Simulation summary

the Σ89 (994)[1-10] symmetric tilt grain boundary in bcc Ta was studied in r²SCAN (remark: may depend on the cell's size), where its largest interstitial void radius, measured to the nearest nucleus equals 2.24 angstrom.
Within r²SCAN, the Σ41 (540)[001] symmetric tilt grain boundary in fcc Cu (remark: a lower structure may exist; may depend on the cell's size) is found to have a largest interstitial void radius, measured to the nearest nucleus of 2.03 angstrom.
Within r²SCAN, the Σ11(995)/(-3 -3 13)[1-10] asymmetric tilt GB in fcc Al (remark: a lower structure may exist) is found to have a largest interstitial void radius, measured to the nearest nucleus of 2.23 angstrom.
Within r²SCAN, the Σ3(22-1)/(001)[1-10] asymmetric tilt boundary of body-centered cubic molybdenum is found to have a largest interstitial void radius, measured to the nearest nucleus of 2.11 angstrom.
Within r²SCAN, the Σ35 (513)[11-2] symmetric tilt grain boundary in diamond-cubic Si is found to have a largest interstitial void radius, measured to the nearest nucleus of 2.73 angstrom.
the Σ5 (001) twist grain boundary in fcc Rh was studied in r²SCAN, where its largest interstitial void radius, measured to the nearest nucleus equals 2.00 angstrom.
the (115)[1-10] symmetric tilt grain boundary in WSi2 with the C11b structure was studied in r²SCAN, where its largest interstitial void radius, measured to the nearest nucleus equals 2.08 angstrom.
the 60°-misoriented asymmetric (-9 3 4)/(-5 -1 20) grain boundary in C11b-phase MoSi2 was studied in r²SCAN (remark: a lower structure may exist), where its largest interstitial void radius (void center to nearest nucleus) equals 2.07 angstrom.
Within r²SCAN, the 41° asymmetric boundary in hcp ruthenium where an (1 0 -1 -2) plane meets an (-1 6 -5 -16) plane is found to have a largest interstitial void radius (void center to nearest nucleus) of 2.20 angstrom.
the fcc Ir Σ25(710)[001] STGB was studied in r²SCAN, where its largest interstitial void radius, measured to the nearest nucleus equals 2.37 angstrom.
Within r²SCAN, the Σ3(552)/(112)[1-10] asymmetric tilt boundary of body-centered cubic tungsten is found to have a largest interstitial void radius, measured to the nearest nucleus of 2.17 angstrom.
the Σ21 (541)[-111] symmetric tilt grain boundary in rock-salt TiN was studied in r²SCAN, where its largest interstitial void radius, measured to the nearest nucleus equals 2.06 angstrom.